According to r2SCAN, TaNb6V (space group Cmmm) has a sizes of spin moments (with spin-orbit coupling, V) of 1.66 μB.
According to r²SCAN+rVV10, TlMnPuSe3 (space group Cmcm) has a sizes of spin moments (with spin-orbit coupling, Mn) of 4.11 μB and a sizes of spin moments (with spin-orbit coupling, Pu) of 4.64 μB.
At the r²SCAN+U+rVV10 level, MnSn3Br8 (space group R-3m) shows a sizes of spin moments (with spin-orbit coupling, Mn) of 4.58 μB.
At the r2SCAN level, AcFePH (space group P4/nmm) shows a sizes of spin moments (with spin-orbit coupling, Fe) of 2.86 μB and a net spin moment (with spin-orbit coupling) of 2.92 μB per formula unit.
At the r²SCAN+rVV10 level, Rb3LiPu2Se6 (space group C2/m) shows a sizes of spin moments (with spin-orbit coupling, Pu) of 3.99 μB and a net spin moment (with spin-orbit coupling) of 7.75 μB per formula unit.
At the r2SCAN level, Ti3Pt2In3 (space group P-62m) shows a sizes of spin moments (with spin-orbit coupling, Ti) of 0.49 μB and a net spin moment (with spin-orbit coupling) of 0.48 μB per formula unit.
At the r2SCAN level, CeCm2O6 (space group P-3m1) shows a sizes of spin moments (with spin-orbit coupling, Cm) of 5.65 μB and a net spin moment (with spin-orbit coupling) of 11.63 μB per formula unit.
At the r2SCAN level, CePtSn (space group Pnma) shows a sizes of spin moments (with spin-orbit coupling, Ce) of 0.91 μB.